| Compound | Space group | System | Method | Remark | E_vac − E_CBM [eV] |
|---|---|---|---|---|---|
| ScBr3 | - | 2D form | DFT-r2SCAN | - | 4.12 |
| Sn4TiS8Se2 | C2/m | 2D form, N = 2 layers | HSE06+D3(BJ) | - | 5.61 |
| SbAlTe3(010) surface | P21/m | film thickness 4.0 Å | SCAN | - | 3.81 |
| CoSb2O3Br2 | - | 2D form | HISS | not the ground state | 3.27 |
| Ag2HgBr4 | I-42m | (101) surface, 16.1 Å film | DFT-PBEsol | - | 5.09 |
| MnTeMoO6 | - | neutral O vacancy (site 3 of 3) in a sheet, 36-atom cell | DFT-HSE06 | doubtful | 4.37 |
| RhNbO4 | P2/c | (001) surface, 12.8 Å film | vdW-DF-cx | - | 5.56 |
| ZnLiCl3 | - | 2D form | SCAN+rVV10 | - | 2.83 |
| Zn4MgSe4Te(010) surface | Imm2 | film thickness 6.1 Å | r²SCAN+D3(BJ)-ATM | - | 3.55 |
| BiPbFr(100) surface | Imm2 | film thickness 10.3 Å | MS1 | - | 2.62 |
| Sn3Hf2Se10 | C2/m | 2D form, 1 ML | r²SCAN+D3(BJ) | - | 5.82 |
| Al2In3Sb5(11-20) surface | R3m | film thickness 4.5 Å | DFT-r2SCAN | - | 3.69 |